DFT results

Sr3ZrHfTiO9 (Amm2) / r²SCAN (remark: doubtful: the cell and its end members may not have kept one structure) / energy relative to the composition-weighted average of Sr3ZrTi2O9 and Sr3ZrHf2O9 in their Cmmm forms: 0.202 meV/atom